compound & space group & system & theory & surface energy [J/m2] \\
\hline
NbRu2Al & Fm-3m & (110) surface, 4.4 Å film & PBE & 2.37 \\